Calculated properties

According to PBE0-D3(BJ)/SMD//B3LYP-D4 with no outer waters, the aqueous conversion of [Bi(H2PO4)2(H2O)4]⁺ (distorted pentagonal pyramidal, singlet, ligand bound by 2 phosphoryl O, protonated at phosphoryl O ×4) to [Bi(H2PO4)2(H2O)3]⁺ (square pyramidal, singlet, ligand bound by 2 phosphoryl O, protonated at phosphoryl O ×4) (balanced by liquid water; ligand, in any protonation state: phosphate) (remark: not checked against measurements) has a standard Gibbs free energy change at 25 °C of 4.6 kJ mol⁻¹.
According to PBE0-D3(BJ)/SMD//B3LYP-D4 with no outer waters, the aqueous conversion of [Hg(C3H4N2)2(H2O)2]²⁺ (roughly seesaw, singlet, ligand bound by 2 ring N, protonated at ring N ×2) to [Hg(C3H4N2)2]²⁺ (linear, singlet, ligand bound by 2 ring N, protonated at ring N ×2) (balanced by liquid water; ligand, in any protonation state: imidazole) (remark: not checked against measurements) has a standard Gibbs free energy change at 25 °C of -6.8 kJ mol⁻¹.
At the ωB97M-V/SMD//B3LYP-D4 with no outer waters level, the aqueous conversion of [TaO(HPO4)(OH)3(H2O)]²⁻ (distorted octahedral, singlet, ligand bound by 1 phosphoryl O, protonated at phosphoryl O) to [TaO(HPO4)(OH)3]²⁻ (octahedral, singlet, ligand bound by 2 phosphoryl O, protonated at phosphoryl O) (balanced by liquid water; ligand, in any protonation state: phosphate) (remark: not checked against measurements) shows a standard Gibbs free energy change at 25 °C of 5.3 kJ mol⁻¹.
At the PBE0-D3(BJ)/SMD//B3LYP-D4 with no outer waters level, the aqueous conversion of [Cu(C3H5O3)(H2O)2] (distorted T-shaped, singlet, ligand bound by 1 carboxyl O, protonated at alcohol O) to [Cu(C3H5O3)(H2O)] (linear, singlet, ligand bound by 1 carboxyl O, protonated at alcohol O) (balanced by liquid water; ligand, in any protonation state: L-lactate) (remark: not checked against measurements) shows a standard Gibbs free energy change at 25 °C of -4.8 kJ mol⁻¹.
At the r²SCAN-D4/SMD//B3LYP-D4 with no outer waters level, the aqueous conversion of [Sr(SO4)(OH)(H2O)5]⁻ (capped trigonal prismatic, singlet, ligand bound by 1 sulfuryl O) to [Sr(SO4)(OH)(H2O)4]⁻ (capped trigonal prismatic, singlet, ligand bound by 2 sulfuryl O) (balanced by liquid water; ligand, in any protonation state: sulfate) (remark: not checked against measurements) shows a standard Gibbs free energy change at 25 °C of 0.4 kJ mol⁻¹.
According to ωB97M-V/SMD//B3LYP-D4 with no outer waters, the aqueous conversion of [SbBr(OH)2(H2O)] (seesaw, singlet) to [SbBr(OH)2] (trigonal pyramidal, singlet) (balanced by liquid water) (remark: not checked against measurements) has a standard Gibbs free energy change at 25 °C of -6.6 kJ mol⁻¹.